An O atom (in C2F3O2; bonded to C) of reacted CF3COOH (split into C2F3O2 (on Si) and H (on N)) on amorphous Si3N4 with 4.3 NH2 and 4.3 NH per nm² (coverage 0.86 per nm²) was studied in r2SCAN ΔSCF on r2SCAN+rVV10 geometries (remark: not checked against measurements; one small patch, and a learned potential made the glass; the surface is metastable, as it has a lower form; other products may be lower), where its initial-state component of the O 1s binding energy shift with respect to O bound to C in gaseous CF3COOH equals -0.89 eV.
An O atom (bonded to H and C) of intact adsorbed HCOOH on dried amorphous SiO2 surface with strained, exposed Si and a free OH density of 1.4 nm⁻² (coverage 0.69 × 10¹⁴ cm⁻²) was studied in r2SCAN ΔSCF on r2SCAN+rVV10 geometries (remark: not checked against measurements; one small patch, and a learned potential made the glass; the surface is metastable, as it has a lower form; at best metastable, as a reacted form is lower), where its initial-state part of the O 1s shift (relative to O bonded to H and C in gaseous HCOOH) equals 2.77 eV.
Within r2SCAN ΔSCF on r2SCAN+rVV10 geometries, an O atom (in HO2; bonded to H and O, and to Zr of the surface) of reacted H2O2 (split into HO2 (on Zr) and H (on O)) on clean m-ZrO2(-111) (coverage 0.75 × 10¹⁴ cm⁻²) (remark: its lab check passed, but had no case like this; other products may be lower) is found to have an O 1s BE shift from the substrate line (initial-state part only) of 2.48 eV.
Within r2SCAN ΔSCF on r2SCAN+rVV10 geometries, a surface O atom (bonded to H and 2 La, and to Hf of the adsorbate; donating an H bond to O; 0.1 Å above the adsorbate-free surface's top heavy atom; one of 2 alike) beside the adsorbed product of the step O-H* + HfCl4 → O-HfCl3* + HCl on hydroxylated hexagonal La2O3(0001), with 10.0 OH per nm² (coverage 0.83 per nm²) (remark: its lab check passed, but had no case like this; one of several forms of this termination; the surface is metastable, as it has a lower form; the substrate's O line converged slowly; the product may have lower forms) is found to have an O 1s BE shift from the substrate line (initial-state part only) of 1.47 eV.
An O atom (in F4HMoO; bonded to H and Mo; accepting 2 H bonds from O) of the adsorbed product of the step O-MoF5* + H2O → O-MoF4(OH)* + HF (earlier: MoF6 binds at O-H and loses F as HF) on hydroxyl-terminated α-Al2O3(0001) at a bridging OH coverage of 15.3 nm⁻² (coverage 0.73 × 10¹⁴ cm⁻²) was studied in r2SCAN ΔSCF on r2SCAN+rVV10 geometries (remark: its lab check passed, but had no case like this; the product may have lower forms), where its O 1s BE shift from the substrate line (initial-state part only) equals 2.61 eV.
An O atom (bonded to 2 Si at 1.63 to 1.65 Å with an angle of 132°; 3.1 Å from the defect's centre; 1.4 Å into the amorphous SiO2 from the interface) at a Si dangling bond (backed by three Si, a centre of the Pb family) (charge 0; spin moment 1 μB; 0.9 Å into the Si from the interface) in a stack of SiO2 on Si(001) under 1.5% biaxial tension was studied in PBEsol ΔSCF on HSE06 geometries (remark: atoms' shifts narrowly missed their lab check; one small model of the interface), where its O 1s binding-energy shift excluding final-state screening, vs. the same atom with no defect equals -0.01 eV and its final-state (screening) contribution to the O 1s binding energy shift relative to the same atom in the defect-free structure equals -0.04 eV.
A surface O atom (bonded to 2 Hf, and to Mo of the adsorbate; 0.2 Å above the adsorbate-free surface's top heavy atom) beside reacted MoF6 (split into F5Mo (on Hf and O) and F (on Hf)) on bare monoclinic HfO2(-111) (coverage 0.76 per nm²) was studied in r2SCAN ΔSCF on r2SCAN+rVV10 geometries (remark: its lab check passed, but had no case like this; other products may be lower), where its O 1s BE shift from the substrate line (initial-state part only) equals 1.76 eV.
An O atom (bonded to N) of intact adsorbed N2O on clean (100) surface of silicon with p(2×2) ordering of buckled dimers (coverage 0.85 × 10¹⁴ cm⁻²) was studied in r2SCAN ΔSCF on r2SCAN+rVV10 geometries (remark: not checked against measurements; at best metastable, as a reacted form is lower), where its initial-state component of the O 1s binding energy shift with respect to O bound to N in gaseous N2O equals -2.21 eV.
An O atom (in ClMoO2; bonded to Mo) of the adsorbed product of the step MoO2Cl2 → MoO2Cl* + Cl* on bare rutile SnO2(110) (coverage 0.78 per nm²) was studied in r2SCAN ΔSCF on r2SCAN+rVV10 geometries (remark: its lab check passed, but had no case like this; the product may have lower forms), where its O 1s BE shift from the substrate line (initial-state part only) equals 0.94 eV.
Within r2SCAN ΔSCF on r2SCAN+rVV10 geometries, an O atom (bonded to O, In and Zn of the surface) of adsorbed atomic O on bare amorphous InGaZnO4 (coverage 0.86 per nm²) (remark: its lab check passed, but had no case like this; one small patch, and a learned potential made the glass; a bond of the surface opens) is found to have an O 1s BE shift from the substrate line (initial-state part only) of 1.92 eV.
An O atom (bonded to 2 Si at 1.64 Å with an angle of 157°; 1.6 Å from the defect's centre; 0.2 Å into the Si from the interface) at a Si dangling bond (backed by two Si and one O) (charge 0; spin moment 1 μB; 0.6 Å into the Si from the interface) in a stack of HfO2/Si(001) was studied in PBEsol ΔSCF on HSE06 geometries (remark: atoms' shifts narrowly missed their lab check; one small model of the interface; includes this model's interface dipole), where its O 1s binding energy shift due to initial-state effects, relative to the line averaged over the interior of the amorphous HfO2 before the defect is introduced equals 0.49 eV and its O 1s binding energy shift arising from final-state effects, relative to the average line inside the amorphous HfO2 in the absence of the defect equals 0.02 eV.